Calculated properties

tetragonal BaPdP(110) slab in I4₁md, slab thickness = 12.4 Å
functional: HSE06 hybrid DFT
remark: doubtful: it includes the strain energy of another functional's geometry
surface energy: 0.59 J m-2

orthorhombic SrSnS₂(110) slab in Pmn2₁, slab thickness = 11.7 Å
functional: HSE12
remark: doubtful: it includes the strain energy of another functional's geometry
surface energy: 0.62 J m-2

monoclinic Nb₂W₈Mo(001) slab in C2/m, slab thickness = 20.5 Å
functional: vdW-DF3-opt2
remark: doubtful: it includes the strain energy of another functional's geometry
surface energy: 3.81 J m-2

VIr2Zn in P4/mmm, (110) surface, 3.9 Å film
functional: rev-vdW-DF2
remark: doubtful: it includes the strain energy of another functional's geometry
surface energy: 2.70 J m-2

tetragonal FeRhPd(100) slab in P4/nmm, slab thickness = 4.0 Å
functional: DFT (PBEsol)
surface energy: 2.39 J m-2

NiBi2O6 in P42/mnm, (001) surface, 4.9 Å film
functional: r2SCAN meta-GGA
surface energy: 1.49 J m-2

orthorhombic RuIn₃(100) slab in Pnma, slab thickness = 7.3 Å
functional: PET-MAD-S 1.6 (machine-learned potential)
surface energy: 1.21 J m-2

orthorhombic CdHg₂Te₃(110) slab in F222, slab thickness = 4.5 Å
functional: PET-MAD-S 1.6 (machine-learned potential)
surface energy: 0.17 J m-2

PdNi2Al3 in P4/mmm, (101) surface, 11.1 Å film
functional: HSE06 hybrid DFT
remark: doubtful: it includes the strain energy of another functional's geometry
surface energy: 2.11 J m-2

Pd in Fm-3m, (311) surface, 10.5 Å film
functional: r2SCAN meta-GGA
surface energy: 1.81 J m-2
measured: Pd (fcc, Fm-3m): mean surface energy 2.1 J/m²

orthorhombic RbKC₂(010) slab in Pnma, slab thickness = 14.3 Å
functional: HSE06 hybrid DFT
surface energy: 0.25 J m-2

monoclinic Ag₂Al(010) slab in Cm, slab thickness = 8.7 Å
functional: DFT (PBEsol)
surface energy: 1.17 J m-2

cubic AuAg₃In₈(111) slab in Pm-3m, slab thickness = 7.6 Å
functional: HSE06 hybrid DFT
remark: doubtful: it includes the strain energy of another functional's geometry
surface energy: 0.54 J m-2

tetragonal Sc₃BiTe₂(110) slab in I4/mmm, slab thickness = 11.7 Å
functional: HSE06 hybrid DFT
remark: doubtful: it includes the strain energy of another functional's geometry
surface energy: 0.30 J m-2

NbRh in P21/m, (010) surface, 13.6 Å film
functional: optPBE-vdW
remark: doubtful: it includes the strain energy of another functional's geometry
surface energy: 2.36 J m-2

tetragonal BeHgS₂(110) slab in I-42d, slab thickness = 7.7 Å
functional: DFT (PBEsol)
surface energy: 0.43 J m-2